DFT results

Formula; Symmetry; System; Functional; Remark; Result
Ag12 Ga1 Zn3; P4/mmm; neutral carbon interstitial (C_i), cell size N_atoms = 32; DFT-r2SCAN; -; largest atomic shift in the host crystal 0.232 Å
Ag2 Au5 Hf1; Fmmm; -; DFT-PBEsol; -; electronic density of states near the Fermi level (within about 0.4 eV) 0.339 states/eV per atom
ScGe3; Cmcm; neutral B interstitial, 32-atom cell; r2SCAN+D3(BJ); -; electronic density of states near the Fermi level (within about 0.4 eV) 0.268 states/eV per atom
Co1 Mn2 Ni2; Cm; -; DFT-PBEsol; -; volume per atom 10.4 A^3/atom
B1 magnesium oxide; -; niobium at the magnesium position (Nb_Mg), Nb doping level: 12.5%; r2SCAN+rVV10; -; "total spin magnetic moment of the cell 3 μB; largest single-site spin moment (m_max) 2.093 μB"
Bi2 Mo1 O6; P42/mnm; tin at the bismuth position (Sn_Bi), Sn doping level: 12.5%; DFT-r2SCAN; -; "unit cell dimension a 4.982 Å; lattice parameter c 10.31 Å; mean dopant–neighbour distance over the 6 closest atoms 2.112 Å; relative change in mean atomic volume -1.745 %"
As1 Cu1 La1 Mg1 P1; Cm; -; WC; doubtful: it includes the strain energy of another functional's geometry; alloy formation enthalpy from the P3m1 parent compounds MgLaCuP2 and MgLaCuAs2 5.239 meV per atom
1T-ZrTe2; P-3m1; Mo substituting for Zr, 1 in 9; rVV10; doubtful; substitution energy E_sub 2.84 eV